DFT results

A (001)-oriented surface of Co2Ni in I4_1/amd (thickness t = 15.5 Å) was studied in MEAM (force field), where its γ_surf equals 2.0 J/m^2.
A (11-20)-oriented surface of InAl2P2Sb in P3m1 (thickness t = 4.1 Å) was studied in HSE12 (remark: doubtful: this k-mesh is coarse for a metal), where its electron affinity equals 3.4 eV.
A (11-20)-oriented surface of HfZrC in P3m1 (thickness t = 6.5 Å) was studied in HSE06, where its DOS within ~0.2 eV of E_F equals 0.771 states/eV per atom.
Ta_W in RbInW2O8 in P-3m1 (site fraction 1/6) was studied in LDA, where its total spin moment m_s of the cell equals 1 μ_B and its maximum local spin moment equals 0.295 μ_B.
Neutral V_S (next to 2 Cd and 2 Mg) in ordered Mg0.25Cd0.75S0.5Se0.5 in Amm2 (32-site supercell) was studied in HSE06, where its avg. 1NN radial relaxation around the defect (+ outward, − inward) equals -0.207 Å and its maximum atomic displacement in the host lattice equals 0.636 Å.
An atomically thin sheet of ZnMoF6 in C2/m (2 layers thick) was studied in HLE17, where its net magnetic moment μ equals 0.2 Bohr magnetons per atom.
Within GFN1-xTB (tight binding), Ti4N3 in I4/mmm is found to have a single-crystal elastic constant C44 of 85.76 GPa and a Poisson's ratio (Voigt–Reuss–Hill average) of 0.349.
Within HSE03, neutral V_Cu (site 3 of 5) in NiCu7 in P2/m (32-site supercell) is found to have a DOS within ~0.4 eV of E_F of 0.299 states/eV per atom.
Within PBEsol, FePdNi2N in P4/mmm is found to have a DOS within ~0.4 eV of E_F of 0.985 states/eV per atom, a spin polarization around the Fermi energy of -41.63 % and a maximum local spin moment of 2.554 μ_B.
Ba2CdBi2 in Cmc2_1 was studied in HSE06, where its calculated band gap equals 0.4 eV.
Within r²SCAN, neutral Ge_Ir (site 1 of 3) in La2Ir4ZnGe3 in P-4m2 (30-site supercell) is found to have an avg. 1NN radial relaxation around the defect (+ outward, − inward) of 0.070 Å and a maximum atomic displacement in the host lattice of 0.072 Å.
A (010)-oriented surface of β-sodium gallate (thickness t = 3.6 Å) was studied in SevenNet-0 (machine-learned potential), where its γ_surf equals 1.0 J/m^2.
Neutral V_Cd (next to 4 S) in ordered Cd0.5Zn0.5S0.75Te0.25 in Pm (32-site supercell) was studied in PBEsol, where its calculated maximum bandgap in the neighbourhood of the Fermi energy equals 1.129 eV and its calculated electronic gap between occupied and empty levels equals 0.000 eV.
Ru6CuIr2Co6 in Cm was studied in PBEsol (remark: not the ground state), where its net magnetic moment μ equals 0.4 Bohr magnetons per atom.
Within vdW-DF3-opt2, a (010)-oriented surface of Zr2ZnSi in Amm2 (thickness t = 9.5 Å) (remark: doubtful: it includes the strain energy of another functional's geometry) is found to have a γ_surf of 2.3 J/m^2.
Within HSE06, the (010) surface of Ba2In2Bi2P in C2/m (4.3 Å film) is found to have an E_vac − E_F of 3.4 eV.
Within HSE06, the (11-20) surface of NaLiO2 in P63/mmc (6.6 Å film) is found to have an average nearest-neighbour interatomic distance of 1.784 Å, a film thickness t from the outermost nuclear positions of 5.064 Å and a shortest interatomic distance d_min of 1.488 Å.
In experiments on CuInS2 (I-42d), the ionisation energy is 5.05 eV. A (11-20)-oriented surface of copper indium sulfide in R3m (thickness t = 9.7 Å) was studied in r2SCAN+D4, where its VBM depth below vacuum equals 4.7 eV.
Within HSE06, a (100)-oriented surface of Ta4Nb5 in I4/mmm (thickness t = 9.8 Å) is found to have a calculated band gap of 0.0 eV.
A (10-10)-oriented surface of Hf3Ti3Ge2Si in P-62m (thickness t = 6.0 Å) was studied in optB88-vdW, where its calculated band gap equals 0.0 eV.
Within rVV10, an atomically thin sheet of MgV2Cl6 in C2/m (2 layers thick) (remark: not the ground state; doubtful) is found to have a m_e* of 1.11 m_0.
Mg3La4Y in P4/mmm was studied in HSEsol, where its DOS within ~0.2 eV of E_F equals 1.016 states/eV per atom.
A sheet of La2PbI2 in R-3m (1 layer) was studied in HSEsol, where its electron affinity equals 4.1 eV.
ordered Sn0.25Ge0.75S0.25Se0.75 in Pm was studied in r²SCAN, where its volume equals 24 Å³/atom.
PbSb2O6-type manganese antimonate was studied in PBEsol, where its calculated electronic gap between occupied and empty levels equals 0.000 eV.
ordered Sb2S1.5Te1.5 in P2/m was studied in MACE-MPA-0+D3(BJ) (machine-learned potential) (remark: without LO-TO splitting), where its highest phonon wavenumber at q = 0 (without LO–TO splitting) equals 236 cm-1.
Within PET-MAD-S 1.6 (machine-learned potential), the (110) surface of SrCaInN in Cmcm (10.6 Å film) is found to have a γ_surf of 0.9 J/m^2.
Te_Bi in Rb2KAu3Bi2 in R-3m (site fraction 1/8) was studied in AM05 (remark: doubtful: it includes the strain energy of another functional's geometry), where its substitutional energy equals -0.5 eV.
Within r²SCAN, Sn_Nb in Nb3Te4 in P6_3/m (site fraction 1/12) is found to have a substitutional energy of 2.3 eV.
Within HSEsol+SOC, a (001)-oriented film of RbNaMgO2 (ca. 9 Å thick, in the ordered crystal's own setting, outermost Rb sites occupied by Cs) is found to have an electron affinity of 1.2 eV.
Within PBEsol, Ge_Si (next to 4 Ni) in VNiSi in P3m1 (site fraction 1/12) is found to have a substitutional energy of 0.5 eV.
Within r²SCAN, Mn_Fe in Ru4FeAl3 in P4/mmm (site fraction 1/4) is found to have a DOS within ~0.4 eV of E_F of 0.576 states/eV per atom, a spin polarization around the Fermi energy of 2.59 %, a total spin moment m_s of the cell of 0.433 μ_B and a maximum local spin moment of 2.912 μ_B.